Simulation summary

delta′-Ti2N in I41/amd, (001) surface, 4.4 Å film by DFT-r2SCAN → WF 3.3 eV
Fe₂NiSe₃ in P2₁/m, no. 11, two-dimensional crystal, thickness 1 layer by rev-vdW-DF2 → ΔEf -0.2 eV atom⁻¹
α′-Ag3In in Pm-3m, Au substituting for Ag, 1 in 24 by DFT-PBEsol → energy of substitution -0.2 eV
ordered Ti₀.₅Zr₀.₅N in P4/mmm, no. 123 by DFT-PBEsol → lattice parameter along the a axis 3.121 Å, cell parameter along the c axis 4.396 Å
Pt₄InSb (010) surface in C2/m, no. 12, 5.9 Å thick film by DFT-PBE (remark: doubtful: it includes the strain energy of another functional's geometry) → specific surface energy 1.3 J m-2
La2Ni2In in P4/mbm by vdW-DF → DOS near EF (about ±0.2 eV) 0.701 states/eV per atom
BaFe₂As₂, (101) slab, approximately 8 Å thick by DFT (LDA) (remark: doubtful: the cells may be in different spin or electronic states, so their differences needn't come from the stated change) → WF 3.4 eV
TiMo in Cmmm, no. 65 by DFT-PBE → volume per atom 16 Å^3/atom
ordered Hf₀.₂₅Zr₀.₂₅Ti₀.₅O₂ in C222, no. 21 by DFT-PBE → ΔEf -3.3 eV atom⁻¹
ordered Ge₀.₂₅Si₀.₇₅ in P3m1, no. 156 by MACE-MPA-0 (machine-learned potential) → ΔEf 0.0 eV atom⁻¹
Ga3AsSb2 in P3m1, neutral H interstitial, 24-atom cell, from the pure elements by DFT (LDA) (remark: doubtful: it includes the strain energy of another functional's geometry) → formation enthalpy 0.9 eV
ordered Zn₀.₅Hg₀.₅In₂S₄ in F-43m, no. 216 by SCAN (remark: doubtful: it includes the strain energy of another functional's geometry) → energy relative to the composition-weighted average of ZnIn₂S₄ and HgIn₂S₄ in their Fd-3m forms 8.533 meV atom⁻¹
gamma-Y₂Si₂O₇ (010) surface, 10.8 Å thick film by PET-OMat-S+D3(BJ) (machine-learned potential) → specific surface energy 1.2 J m-2
RbFe₂Bi₂ (101) surface in I4/mmm, no. 139, 10.5 Å thick film by DFT-PBE → net magnetic moment μ 1.0 μB/atom
YSc₃O₆ in R3, no. 146, tin substituting for scandium (site 1 of 3), 1/12 substitution by DFT-PBEsol (remark: doubtful) → net μ_spin per cell 0.413 μB, maximum site-projected spin moment 0.132 μB
Hf2Nb3 in Fmmm, (010) surface, 4.9 Å film by DFT-PBEsol → DOS near EF (about ±0.2 eV) 1.457 states/eV per atom